{"compound": "strained InAs with ε = −1.5%", "method": "golden rule on k·p from HSE with spin-orbit coupling, exact exchange interpolated by composition", "radiative recombination coefficient B [10⁻¹⁰ cm³/s]": 0.674}
{"compound": "strained AlIn3Sb4 with ε = −0.6%", "method": "golden rule on k·p from HSE with spin-orbit coupling, exact exchange interpolated by composition", "radiative recombination coefficient B [10⁻¹⁰ cm³/s]": 1.27}
{"compound": "calculated Ga2AsSb structure", "method": "VASP (HSE06, coarse mesh)", "radiative recombination coefficient B [10⁻¹⁰ cm³/s]": 0.743, "log₁₀ Cn (direct Auger) [cm⁶/s]": -30.32, "energy of the lowest X or L valley above the Γ valley [eV]": 0.142}
{"compound": "GaInSb2 at +1.5% strain", "method": "golden rule on k·p from HSE with spin-orbit coupling, exact exchange interpolated by composition", "radiative recombination coefficient B [10⁻¹⁰ cm³/s]": 0.261}